We ran rev-vdW-DF2 on the cyclic adsorbate cyclo[C(CH₃)(O)CHCHCHCH] on a Rh(111) slab and found that its d_min(O–Rh), adsorbate O to surface Rh is 1.97 Å, its d_min(C–Rh), adsorbate C to surface Rh is 2.09 Å, its d_max(C-C) within the adsorbate is 1.55 Å and its C-O bond length of the adsorbed species is 1.42 Å.